Formula; Space group; System; Functional; Remark; Result
Al2NP; P-4m2; O substituting for N, 1 in 8; hybrid DFT (HSE06); doubtful: it includes the strain energy of another functional's geometry; substitution energy -1.9 eV
Pd8Mo (110) surface; I4/mmm; slab thickness = 11.6 Å; MEAM (force field); -; surface energy 1.6 J/m2
Mo5W4 (110) surface; I4/mmm; slab thickness = 20.0 Å; r2SCAN+SOC; -; work function 4.7 eV
In3Au4Sb; Pmm2; substitutional Hg on the Au site (HgAu) (next to 2 Au, 3 In and 4 Sb), 1-in-16 replacement; SCAN+rVV10; doubtful: it includes the strain energy of another functional's geometry; substitution energy 0.5 eV
Pt3TeSe2S3; Cm; -; TM; doubtful: it includes the strain energy of another functional's geometry; formation energy -0.4 eV/atom
beta-HgB4O7; -; substitutional Ga on the Hg site (GaHg), 1-in-4 replacement; DFT (PBEsol); doubtful: two programs disagree under PBEsol; largest spin moment on one atom 0.252 μB
Ni9Ti2Zr; C2/m; substitutional Mg on the Ti site (MgTi), 1-in-6 replacement; DFT (r2SCAN); -; density of states within about 0.4 eV of the Fermi level 0.730 states/eV per atom
Co3Zn; R-3m; -; PET-OMat-S (machine-learned potential); -; volume 12 Å³/atom